{"compound": "orthorhombic Mn3FeN", "space_group": "Cmmm", "method": "r²SCAN", "largest sphere-integrated spin magnetic moment [μB]": 3.27}
{"compound": "tetragonal NiRuIn2", "space_group": "P4/mmm", "method": "r²SCAN", "abs(C_Q) for Ru [MHz]": 2.52, "position of the highest-frequency peak in the ruthenium NQR spectrum [MHz]": 0.756, "indium electric field gradient (V_zz) [×10²¹ V/m²]": 8.06, "quadrupole asymmetry parameter for indium": 0.72, "abs(C_Q) for In [MHz]": 151, "position of the highest-frequency peak in the indium NQR spectrum [MHz]": 24.0}
{"compound": "monoclinic Ni3RuSi4", "space_group": "Pm", "system": "99Ru Mössbauer spectrum", "method": "r²SCAN", "isomer shift at Ru nuclei with respect to a metallic Ru absorber [mm/s]": -0.30, "electric quadrupole interaction parameter eQV_zz for ruthenium [mm/s]": 0.63, "ruthenium electric field gradient (V_zz) [×10²¹ V/m²]": 8.10, "quadrupole asymmetry parameter for ruthenium": 0.86}
{"compound": "hexagonal LiTlIBr", "space_group": "P63mc", "method": "r²SCAN+rVV10", "iodine electric field gradient (V_zz) [×10²¹ V/m²]": -3.05, "quadrupole asymmetry parameter for iodine": 0.00, "abs(C_Q) for I [MHz]": 50.7, "position of the highest-frequency peak in the iodine NQR spectrum [MHz]": 15.2, "bromine electric field gradient (V_zz) [×10²¹ V/m²]": 4.34, "quadrupole asymmetry parameter for bromine": 0.00}
{"compound": "TiAu2Zn", "space_group": "Fm-3m", "method": "r²SCAN", "Ti 3d PDOS at E_F (states/eV/Ti atom)": 1.39, "Au 5d PDOS at E_F (states/eV/Au atom)": 0.11, "Zn 3d PDOS at E_F (states/eV/Zn atom)": 0.006}
{"compound": "MgHfCoNi", "space_group": "F-43m", "method": "r²SCAN", "mean Mg Bader volume [Å³]": 5.2, "mean Hf Bader volume [Å³]": 14.6, "mean Co Bader volume [Å³]": 19.3, "mean Ni Bader volume [Å³]": 19.8}
{"compound": "orthorhombic Ta5Nb6Mo", "space_group": "Cmmm", "method": "r²SCAN", "n(Ta 5d) per atom summed over filled states": 3.9, "Ta 5d-band center vs. E_F (occupied states) [eV]": -1.68, "n(Nb 4d) per atom summed over filled states": 4.3, "Nb 4d-band center vs. E_F (occupied states) [eV]": -1.77, "n(Mo 4d) per atom summed over filled states": 5.3, "Mo 4d-band center vs. E_F (occupied states) [eV]": -1.87}
{"compound": "monoclinic Li4Cr3Sn5O16", "space_group": "Cm", "method": "r²SCAN+U", "n(O 2p) per atom summed over filled states": 5.1, "O 2p-band center vs. E_F (occupied states) [eV]": -6.04}
{"compound": "Cs2CuNbSe4", "space_group": "Fddd", "method": "r²SCAN+rVV10", "selenium electric field gradient (V_zz) [×10²¹ V/m²]": 8.25, "quadrupole asymmetry parameter for selenium": 0.42}
{"compound": "orthorhombic Sr2RhPtSn4", "space_group": "Amm2", "method": "r²SCAN", "volume per atom [Å3/atom]": 25}
{"compound": "cubic ordered In0.875Ga0.125", "space_group": "Fm-3m", "method": "r²SCAN", "remark": "elastically unstable", "mass density [g/cm3]": 7.18}
{"compound": "hexagonal LaZn2Ga", "space_group": "P63/mmc", "method": "r²SCAN", "lanthanum electric field gradient (V_zz) [×10²¹ V/m²]": 4.24, "quadrupole asymmetry parameter for lanthanum": 0.00, "abs(C_Q) for La [MHz]": 21.1, "position of the highest-frequency peak in the lanthanum NQR spectrum [MHz]": 4.52, "zinc electric field gradient (V_zz) [×10²¹ V/m²]": 1.55, "quadrupole asymmetry parameter for zinc": 0.00}